DFT results

AsB4N2P in No. 156, at a pressure of 3 GPa
functional: DFT-r2SCAN
lattice constant a: 2.929 angstrom
c-axis lattice parameter: 9.829 angstrom
D_calc: 4.027 g/cc
average nearest-neighbour interatomic distance: 1.705 angstrom
shortest As nearest-neighbour distance: 1.909 angstrom
longest As–X distance (X = first-shell neighbor): 2.053 angstrom

Cu3N in Pm-3m, +1.6% biaxial strain in the (110) plane
functional: PBEsol+U
theoretical Eg: 1.15 eV
expt.: unstrained Cu3N (anti-ReO3, Pm-3m): optical gap 1.92 eV (UV-vis absorption)